Within r2SCAN meta-GGA, the Al0.5Ga0.5As/GaAs(001) heterojunction is found to have a barrier height for holes going from Al0.5Ga0.5As to GaAs of -0.25 eV and a barrier height for electrons going from GaAs to Al0.5Ga0.5As of 0.26 eV.
a Ga0.5625In0.4375As/InP0.5As0.5 heterostructure grown on InP(001) was studied in HSE06 + spin-orbit coupling, where its barrier height for electrons going from Ga0.5625In0.4375As to InP0.5As0.5 equals 0.065 eV, its barrier height for holes going from Ga0.5625In0.4375As to InP0.5As0.5 equals 0.142 eV, its computed band gap of Ga0.5625In0.4375As equals 0.627 eV and its computed band gap of InP0.5As0.5 equals 0.834 eV.
the YRh5/GaSb(001) contact was studied in r²SCAN with HSE06 band edges (remark: this method failed its lab check), where its n-type Schottky barrier height equals 0.20 eV and its p-type Schottky barrier height equals 0.34 eV.
Within r²SCAN+rVV10 with HSE06 band edges, K(110) on GaN(11−20) (wurtzite structure) is found to have an n-type Schottky barrier height of 0.63 eV.
Within r²SCAN with HSE06 band edges, the TiN/AlGaSb2(001) contact (remark: this method failed a lab check: a barrier's change between two contacts on one III–V crystal; this method failed a lab check: a barrier's change between two nitrides or other such compounds on Si or Ge) is found to have an n-type Schottky barrier height of 0.16 eV and a p-type Schottky barrier height of 0.69 eV.
Pmmn Cu3Al(001) on P63/mmc AgCoO2(0001) was studied in r²SCAN+rVV10 with HSE06 band edges (remark: this method failed a lab check: a barrier's change between two metals on one substrate), where its n-type Schottky barrier height equals 1.51 eV and its p-type Schottky barrier height equals 1.29 eV.
Within r²SCAN+rVV10, WP2(111)/Te2SO7(110) is found to have a shortest nearest-neighbour distance across the interface of 1.60 Å and a potential step due to the interface dipole of -1.19 eV.
the V2B3/ZnSe(110) contact was studied in r2SCAN meta-GGA, where its interface energy per unit area equals 2.11 J/m2.
Within r²SCAN+rVV10 with HSE06 band edges, R-3m TlBiTe2(0001) on R-3m KSmS2(10-14) (remark: 4f levels left out) is found to have a barrier height for electrons going from KSmS2 to TlBiTe2 of -1.58 eV.
Within r²SCAN+rVV10, R-3m Bi3Se4(0001) on P63/mmc BN(0001) (remark: this method failed a lab check: work of separation) is found to have an interface separation energy of 0.28 J/m2.
the Pb/AlP(001) contact was studied in r2SCAN meta-GGA, where its interface energy per unit area equals 0.89 J/m2.
Within r²SCAN+rVV10 with HSE06 band edges, NiSb(0001) deposited on TlInTe2(211) (remark: this method failed a lab check: a barrier's change between two metals on one substrate) is found to have an n-type Schottky barrier height of 0.20 eV and a p-type Schottky barrier height of 0.71 eV.
Within r²SCAN+rVV10, Ir3Ge7(100)/VRh3(100) is found to have an interface separation energy of 3.93 J/m2, a shortest nearest-neighbour distance across the interface of 2.36 Å and a contact potential V_c of -0.37 eV.
a β-Ga1.75In0.25O3/β-AlGa0.5In0.5O3 heterostructure grown on β-AlGa0.5In0.5O3(010) was studied in a dielectric-dependent hybrid + spin-orbit coupling, where its barrier height for electrons going from β-Ga1.75In0.25O3 to β-AlGa0.5In0.5O3 equals 0.293 eV, its computed band gap of β-Ga1.75In0.25O3 equals 4.784 eV and its computed band gap of β-AlGa0.5In0.5O3 equals 5.136 eV.
Si2CN4(100)/SrF2(110) was studied in r²SCAN+rVV10, where its interface separation energy equals 0.91 J/m2, its shortest nearest-neighbour distance across the interface equals 1.67 Å and its potential step due to the interface dipole equals 2.23 eV.
Within r²SCAN+rVV10, Nb(110)/BaTiSi3O9(0001) is found to have a shortest nearest-neighbour distance across the interface of 2.12 Å and a potential step due to the interface dipole of -0.21 eV.